DFT results

crystal, system, theory, remark, result
In2O3 in the amorphous phase, "In atom (bonded to 6 O; 2.68 Å from the defect) at interstitial H (charge +1; as a hydroxyl; nearest metals In at 2.6 Å, In at 2.6 Å, In at 2.6 Å, In at 2.7 Å and In at 2.8 Å)", r2SCAN, "such values missed their lab check, which had only other elements; a learned potential made the glass", ¹¹⁵In NQCC (C_Q) -255 MHz; electric-field-gradient (EFG) asymmetry η 0.63
amorphous InZnO_x (In/Zn = 2/1), "In atom (neighbours O at 2.11, 2.11, 2.18, 2.19 and 2.32 Å; H at 1.97 Å; nearest metal In at 3.22 Å; 1.97 Å from the defect) at an O vacancy holding one H (charge -1; as H on metal; the missing O was bonded to 3 In; nearest metals In at 1.7 Å, In at 2.3 Å, In at 2.5 Å, In at 3.0 Å and In at 3.0 Å)", HSE06 on r2SCAN geometries, "such values missed their lab check, which had only other elements; a learned potential made the glass; the structure isn't a minimum in HSE06; it may ionize in a larger cell; metals trap two of the electrons, and in HSE06 such forms are almost never as stable as charge +1", ¹¹⁵In NQCC (C_Q) 281 MHz; electric-field-gradient (EFG) asymmetry η 0.14
amorphous InGaO_x (In/Ga = 1/5), "In atom (bonded to 6 O at 2.12 to 2.26 Å), undefected host, quenched structure no. 7", HSE06 on r2SCAN geometries, "such values missed their lab check, which had only other elements; a learned potential made the glass", ¹¹⁵In NQCC (C_Q) -140 MHz
amorphous InZnO_x (In/Zn = 1/2), "In atom (bonded to 5 O at 2.08 to 2.20 Å), undefected host, quenched structure no. 6", HSE06 on r2SCAN geometries, "such values missed their lab check, which had only other elements; a learned potential made the glass; the sign means little, as η is near 1", ¹¹⁵In NQCC (C_Q) 189 MHz
amorphous InGaO_x (In/Ga = 2/1), "In atom (with a share of the trapped electrons; neighbours O at 2.11, 2.12, 2.24 and 2.39 Å; nearest metal Ga at 2.65 Å; 3.33 Å from the defect) at interstitial H (charge -1; as a hydroxyl; nearest metals In at 2.4 Å, Ga at 2.4 Å, In at 2.6 Å, In at 2.6 Å and In at 3.1 Å)", LAK on r2SCAN geometries, "such values missed their lab check, which had only other elements; a learned potential made the glass; metals trap two of the electrons, and in HSE06 such forms are almost never as stable as charge +1; includes a lasting rearrangement of the glass; the sign means little, as η is near 1", ¹¹⁵In NQCC (C_Q) -338 MHz; electric-field-gradient (EFG) asymmetry η 1
amorphous phase of In-Ga-Zn-O with 3:2:1 cation stoichiometry, "In atom (bonded to 5 O; 3.94 Å from the defect) at an O vacancy holding one H (charge -1; as H on metal; the missing O was bonded to 2 In, 1 Ga and 1 Zn; nearest metals Ga at 1.6 Å, In at 2.1 Å, In at 2.2 Å, Zn at 2.9 Å and Zn at 3.0 Å)", r2SCAN, "such values missed their lab check, which had only other elements; a learned potential made the glass; it may ionize in a larger cell; metals trap two of the electrons, and in HSE06 such forms are almost never as stable as charge +1", ¹¹⁵In NQCC (C_Q) 198 MHz; electric-field-gradient (EFG) asymmetry η 0.57
amorphous phase of In-Ga-Zn-O with 3:1:1 cation stoichiometry, "In atom (neighbours O at 1.99, 2.06, 2.18, 2.29 and 2.61 Å; nearest metal In at 3.16 Å; 2.46 Å from the defect) at an O vacancy (charge +2; the missing O was bonded to 3 In; nearest metals In at 2.2 Å, In at 2.5 Å, In at 3.1 Å, Ga at 3.5 Å and In at 3.5 Å)", r2SCAN, "such values missed their lab check, which had only other elements; a learned potential made the glass; the sign means little, as η is near 1", ¹¹⁵In NQCC (C_Q) -478 MHz; electric-field-gradient (EFG) asymmetry η 0.96
amorphous InZnO_x (In/Zn = 5/1), "In atom (bonded to 4 O and 1 H; to 5 O without the defect; 2.01 Å from the defect) at an O vacancy with one H 3.4 Å away (charge -1; as H on metal; the missing O was bonded to 3 In and 1 Zn; the metals nearest to the vacant site are In at 1.7 Å, In at 2.0 Å, In at 2.4 Å, In at 2.5 Å and Zn at 3.7 Å)", r2SCAN, "such values missed their lab check, which had only other elements; a learned potential made the glass; the structure isn't a minimum in HSE06; it may ionize in a larger cell; metals trap two of the electrons, and in HSE06 such forms are almost never as stable as charge +1", ¹¹⁵In NQCC (C_Q) 134 MHz; electric-field-gradient (EFG) asymmetry η 0.69
amorphous In-Ga oxide (In:Ga = 1:1), "In atom (bonded to 6 O at 2.07 to 2.32 Å), defect-free, quenched sample 5", HSE06 on r2SCAN geometries, "such values missed their lab check, which had only other elements; a learned potential made the glass", ¹¹⁵In NQCC (C_Q) -295 MHz
amorphous In-Ga oxide (In:Ga = 3:1), "In atom (with a share of the trapped electrons; neighbours O at 2.13, 2.17, 2.18 and 2.25 Å; nearest metal In at 3.07 Å; 1.74 Å from the defect) at an O vacancy (charge 0; the missing O was bonded to 4 In; nearest metals In at 1.7 Å, In at 2.2 Å, In at 2.4 Å, In at 2.8 Å and In at 3.3 Å)", LAK on r2SCAN geometries, "such values missed their lab check, which had only other elements; a learned potential made the glass; it may ionize in a larger cell; the sign means little, as η is near 1", ¹¹⁵In NQCC (C_Q) 199 MHz; electric-field-gradient (EFG) asymmetry η 0.85
amorphous In-Ga-Zn oxide (In:Ga:Zn = 5:1:3), "In atom (bonded to 5 O; to 6 O without the defect; 2.47 Å from the defect) at an O vacancy (charge +2; the missing O was bonded to 3 In and 1 Zn; nearest metals Zn at 2.1 Å, In at 2.5 Å, In at 2.6 Å, In at 2.8 Å and Zn at 3.1 Å)", LAK on r2SCAN geometries, "such values missed their lab check, which had only other elements; a learned potential made the glass; includes a lasting rearrangement of the glass", ¹¹⁵In NQCC (C_Q) -217 MHz
a-InGaZnO4 (cooling rate 3 K/ps), "In atom (bonded to 5 O; 3.87 Å from the defect) at an O vacancy holding one H (charge -1; as H on metal; the missing O was bonded to 1 In, 1 Ga and 1 Zn; nearest metals Zn at 1.7 Å, In at 2.0 Å, Ga at 2.6 Å, Ga at 3.4 Å and Ga at 3.6 Å)", r2SCAN, "such values missed their lab check, which had only other elements; a learned potential made the glass; metals trap two of the electrons, and in HSE06 such forms are almost never as stable as charge +1", ¹¹⁵In NQCC (C_Q) 177 MHz; electric-field-gradient (EFG) asymmetry η 0.22
amorphous In-Zn oxide (In:Zn = 1:5), "In atom (bonded to 5 O; 3.58 Å from the defect) at interstitial H (charge +1; as a hydroxyl; nearest metals Zn at 2.2 Å, Zn at 2.3 Å, Zn at 2.4 Å, Zn at 2.5 Å and Zn at 2.6 Å)", r2SCAN, "such values missed their lab check, which had only other elements; a learned potential made the glass", ¹¹⁵In NQCC (C_Q) 157 MHz; electric-field-gradient (EFG) asymmetry η 0.56
amorphous phase of In-Ga-Zn-O with 4:1:1 cation stoichiometry, "In atom (bonded to 6 O; 2.80 Å from the defect) at interstitial H (charge -1; as a hydroxyl; nearest metals Zn at 2.5 Å, In at 2.5 Å, In at 2.7 Å, In at 2.8 Å and In at 3.0 Å)", LAK on r2SCAN geometries, "such values missed their lab check, which had only other elements; a learned potential made the glass; metals trap two of the electrons, and in HSE06 such forms are almost never as stable as charge +1; includes a lasting rearrangement of the glass", ¹¹⁵In NQCC (C_Q) -166 MHz
amorphous phase of In-Ga-Zn-O with 10:1:1 cation stoichiometry, "In atom (bonded to 6 O; 3.75 Å from the defect) at an O vacancy (charge 0; the missing O was bonded to 4 In; nearest metals In at 1.7 Å, In at 2.0 Å, In at 2.5 Å, In at 2.9 Å and Zn at 3.7 Å)", LAK on r2SCAN geometries, "such values missed their lab check, which had only other elements; a learned potential made the glass", ¹¹⁵In NQCC (C_Q) 245 MHz
amorphous InZnO_x (In/Zn = 1/1), "In atom (bonded to 5 O and 1 H; to 5 O without the defect; 2.07 Å from the defect) at an O vacancy holding two H (charge 0; as two H on metals; the missing O was bonded to 3 In and 1 Zn; nearest metals Zn at 1.9 Å, In at 2.1 Å, In at 2.2 Å, In at 2.8 Å and In at 3.0 Å)", r2SCAN, "such values missed their lab check, which had only other elements; a learned potential made the glass", ¹¹⁵In NQCC (C_Q) -122 MHz; electric-field-gradient (EFG) asymmetry η 0.68
amorphous phase of In-Ga-Zn-O with 1:4:1 cation stoichiometry, "In atom (bonded to 5 O; to 6 O without the defect; 2.50 Å from the defect) at an O vacancy (charge +2; the missing O was bonded to 3 In and 1 Ga; nearest metals In at 2.4 Å, In at 2.5 Å, In at 2.5 Å, Ga at 2.5 Å and Ga at 3.2 Å)", r2SCAN, "such values missed their lab check, which had only other elements; a learned potential made the glass; includes a lasting rearrangement of the glass", ¹¹⁵In NQCC (C_Q) 124 MHz; electric-field-gradient (EFG) asymmetry η 0.34
amorphous phase of In-Ga-Zn-O with 5:1:6 cation stoichiometry, "In atom (bonded to 6 O at 2.07 to 2.31 Å), undefected host, quenched structure no. 6", r2SCAN, "such values missed their lab check, which had only other elements; a learned potential made the glass", ¹¹⁵In NQCC (C_Q) -202 MHz; electric-field-gradient (EFG) asymmetry η 0.50
amorphous phase of In-Ga-Zn-O with 2:1:3 cation stoichiometry, "In atom (bonded to 5 O; to 4 O without the defect; 2.52 Å from the defect) at interstitial H (charge -1; as a hydroxyl; nearest metals In at 2.5 Å, In at 2.5 Å, Zn at 2.9 Å, In at 2.9 Å and Zn at 3.0 Å)", r2SCAN, "such values missed their lab check, which had only other elements; a learned potential made the glass; metals trap two of the electrons, and in HSE06 such forms are almost never as stable as charge +1; includes a lasting rearrangement of the glass", ¹¹⁵In NQCC (C_Q) -137 MHz; electric-field-gradient (EFG) asymmetry η 0.47